Computed values

CuS3Ta [Amm2], fixed NaTaS3 cell
functional: PW91
DOS within ~0.2 eV of E_F: 0.242 states/eV per atom

NbO4V [Pmma]
functional: DFT-LDA
net magnetic moment μ: 0.27 μB/atom